DFT (PBE) run on In2AlGaO6 (Cm, #8) finished: E_f = -1.83 eV per atom
PET-OMAD-S (machine-learned potential) run on Al3Sc4N7 (C2/m) finished: E_f = -1.71 eV per atom
PET-MAD-S 1.6 (machine-learned potential) run on YIn2N3 (Cmcm, #63) finished: E_f = -0.65 eV per atom
DFT (PBE) run on Ir2Al9 (P21/c, #14) finished: E_f = -0.52 eV per atom
LAK run on Zr6FeTeS (P-6, #174) finished: E_f = -0.49 eV per atom
RPBE run on TaNb3O8 (Cmmm, #65) (remark: doubtful: it includes the strain energy of another functional's geometry) finished: E_f = -2.40 eV per atom
r2SCAN meta-GGA run on Ga4SbP3 (P-43m) finished: E_f = -0.39 eV per atom
DFT-LDA run on SnSb2Te4 (R-3m), sheet, 1 layer finished: E_f = -0.12 eV per atom
rev-vdW-DF2 run on SnSi2Ge3 (Pmn21, #31) (remark: doubtful: it includes the strain energy of another functional's geometry) finished: E_f = 0.07 eV per atom
DFT (PBE) run on YAgTe2 (P-421m, #113) (remark: doubtful: it includes the strain energy of another functional's geometry) finished: E_f = -0.92 eV per atom
MACE-MPA-0 (machine-learned potential) run on clinopyroxene MgGeO3 (C2/c) finished: E_f = -2.31 eV per atom; vs observed: MgGeO3 (phase not stated): formation enthalpy = -1208.3 kJ/mol (298 K)
DFT (PBE) run on orthorhombic distrontium germanide finished: E_f = -0.53 eV per atom